With RPBE//r²SCAN+rVV10, we obtain for the etch step (*NH)2(*O)SiF + HF(g) + H2O(g) → (*NH)(*O)SiF2···*NH2 + H2O(g) (HF adding across the Si-N back bond, with H2O as the proton's relay; NH in place of two of the site's O neighbours) on α-cristobalite SiO2(101) with 4.9 single silanols per nm² (1.63 nm² cell) (remark: not checked against measurements) a coadsorption energy of the two molecules before reaction (negative = bound) of -0.64 eV, a ΔE (separated reactants → separated products) of 0.01 eV, a best-site net reaction energy including product desorption, relative to the separated reactants of 0.03 eV and a reaction energy before product desorption, relative to the separated reactants of -0.21 eV. Calculations on the etch step (*Si)3Si(CH3) + H2O(g) + H2O(g) → (*Si)2Si(CH3)(OH) + *SiH + H2O(g) (H2O breaking the Si-Si back bond, with a second H2O as the proton's relay) on silicon (111) with a full monolayer of CH3, one on each top-layer atom (1.15 nm² surface cell) with r²SCAN+rVV10 (remark: not checked against measurements) yield a coadsorption energy E_coads of both reactant molecules (negative = bound) of -0.52 eV, a ΔE_rxn with reactants and products at infinite separation of 0.74 eV, an energy of the adsorbed products relative to the separated reactants of 0.40 eV and a desorption energy of the gas-phase product of 0.34 eV.